Q: What does HSE give for a Si_C center (next to 1 Hf and 5 Ti) in C4 Hf2 Ti3 (space group C2/m) (1 out of 12)?
A: The substitutional energy is 3.05 eV.

Task: estimate the rVV10 result for Ge1 Sn1 Te3 (space group P-31m) (remark: without LO-TO splitting).
Answer: highest Γ-point phonon frequency 249 cm^-1

Q: What does GGA-PBEsol give for a neutral Vac_Si center in K2 Mg2 O7 Si2 (space group P-31m) (39-atom simulation cell, with respect to the elemental phases)?
A: The formation enthalpy is 14.69 eV.

Task: estimate the GGA-PBEsol result for a neutral Fe_Pt center (site 3 of 5) in Fe1 Pt14 Ta1 (space group P4/mmm) (periodic cell with 32 atoms).
Answer: mean density of states in a window of roughly ±0.4 eV centred on E_F 1.025 states/eV per atom, spin polarization near E_F -3.81 %, total spin magnetic moment of the cell 12.26 Bohr magnetons and maximum atom-resolved spin moment 3.255 Bohr magnetons

Q: What does vdW-DF2 give for a (110)-oriented surface of As1 Ba2 (space group Fm-3m) (10.9 Å thick film)?
A: The mean density of states in a window of roughly ±0.2 eV centred on E_F is 1.185 states/eV per atom.

Task: estimate the optB88-vdW result for a Cu_Sn center in Ge3 Se3 Sn1 Te1 (space group R3m) (1 out of 4) (remark: doubtful: it includes the strain energy of another functional's geometry).
Answer: substitutional energy 0.90 eV

Task: estimate the GAM result for the (10-10) surface of La2PtAs2 (space group P63/mmc) (7.5 Å film) (remark: doubtful: it includes the strain energy of another functional's geometry).
Answer: surface energy 0.89 J m⁻²

Q: What does r²SCAN give for a (010)-oriented surface of Fr2 Te3 Zn2 (space group C2/m) (11.2 Å thick film) (remark: doubtful: the cell's symmetry or starting geometry may have kept it from a lower structure)?
A: The electron affinity χ is 2.25 eV.

Q: What does GGA-PBEsol give for a (010)-oriented surface of Cd1 Mg2 O4 Zn1 (space group Cm) (6.7 Å thick film)?
A: The electron affinity χ is 4.00 eV.

Q: What does HSE give for a (100)-oriented surface of Ag1 Ba1 Na1 Se4 Sn1 (space group I-4) (14.8 Å thick film)?
A: The calculated electronic band gap is 2.09 eV.

Task: estimate the HSE result for Nb substituting for Hf in Hf2ZrTaSi2 (space group Fmm2) (1 in 12).
Answer: mean density of states in a window of roughly ±0.4 eV centred on E_F 0.355 states/eV per atom

Task: estimate the HSE result for a (100)-oriented surface of Ag1 Rh2 Zr2 (space group P4/mbm) (3.7 Å thick film).
Answer: calculated electronic band gap 0.00 eV

Task: estimate the SevenNet-0 (machine-learned potential) result for Ir substituting for Co in Hf3Co2Cu3 (space group P31m) (1 in 6).
Answer: substitutional energy -0.81 eV

Q: What does rVV10 give for a freestanding sheet of Cr2 Pd1 Te6 (space group P-31m) (1 monolayer)?
A: The calculated electronic band gap is 0.00 eV.

Q: What does HSEsol give for a Cu_Pt center (12-fold site) in Co1 Pt2 (space group P-62m) (1 out of 18)?
A: The mean density of states in a window of roughly ±0.4 eV centred on E_F is 0.331 states/eV per atom, the spin polarization near E_F is -23.75 %, the total spin magnetic moment of the cell is 25.35 Bohr magnetons and the maximum atom-resolved spin moment is 2.460 Bohr magnetons.

Task: estimate the GGA-PBEsol result for the (110) surface of W5Mo (space group C2/m) (12.0 Å film).
Answer: surface energy 4.01 J m⁻²

Q: What does HSE give for a Mo_Nb center in Al1 Nb1 V2 (space group Fm-3m) (1 out of 8) (remark: doubtful)?
A: The total spin magnetic moment of the cell is 0.500 Bohr magnetons and the maximum atom-resolved spin moment is 2.352 Bohr magnetons.

Q: What does GGA-PBEsol give for a Si_Ge center (5-fold site) in Ge4 La3 Pd4 (space group C2/m) (1 out of 12)?
A: The substitutional energy is -0.25 eV.

Task: estimate the SOGGA result for Mn2 Pt5 Zn1 (space group Pbam).
Answer: net spin moment 1.07 μB/atom

Task: estimate the GGA-PBEsol result for Al3 Hf1 Sc1 Zn1 (space group R3m).
Answer: mean density of states in a window of roughly ±0.4 eV centred on E_F 0.621 states/eV per atom and energy of mixing ΔE_mix (reference states: Sc2ZnAl3 and Hf2ZnAl3, both in space group R-3m) 19.61 meV per atom

Task: estimate the RS-DDH result for As1 Mg2 O7 P1 (space group Cm).
Answer: calculated largest spacing between adjacent energy levels near the Fermi level 8.038 eV and calculated highest occupied to lowest unoccupied eigenvalue gap 8.038 eV

Task: estimate the HSE06+SOC result for a neutral Nb interstitial in NbSeBr3 (space group P2/c) (40-atom cell).
Answer: total spin magnetic moment of the cell 0.995 Bohr magnetons, maximum atom-resolved spin moment 1.190 Bohr magnetons and max. abs. orbital moment on a single atom 0.050 Bohr magnetons

Q: What does r2SCAN+D3(BJ) give for the (010) surface of Hg3STe2 (space group Cmc21) (7.7 Å film)?
A: The electron affinity χ is 4.30 eV.

Q: What does GGA-PBEsol give for Ag1 Al1 Hf1 Pd1 (space group F-43m)?
A: The ΔE_f is -0.50 eV atom⁻¹.